First-principles data

N_O in the TiN(001)/m-HfO2(010)/TiN(001) stack with 7.5 excess O per nm², 4.5 Å from the electrode's outer plane at interface 1, in the monoclinic HfO2, at a site bonded to 3 Hf, 9.4×10¹³ per cm²
functional: r2SCAN
remark: one site in one model; not checked against measurements
E_f at the electrode's E_F (N2 and O2 molecule references): 4.23 eV

the reaction Si2H6* → 2 SiH3* on Mo(110) precovered with 3.6 Br per nm², 1.12 nm² cell
functional: RPBE//rev-vdW-DF2
remark: an adsorbed state may be short-lived; the barrier may be far too high, as the path may not begin at the reactant's lowest pose; only an estimate, as no saddle converged
reverse barrier referenced to the products adsorbed separately: 0.80 eV